{"compound": "non-crystalline InGaZnO₄ formed by cooling at 270 kelvin per picosecond", "system": "O atom (bonded to 2 Ga and 1 Zn at 1.86 to 2.10 Å), defect-free, quenched sample 8", "method": "r²SCAN", "remark": "such values missed their lab check; a learned potential made the glass; the sign means little, as η is near 1", "C_Q(¹⁷O) [MHz]": 2.62, "quadrupolar asymmetry parameter η_Q": 0.97}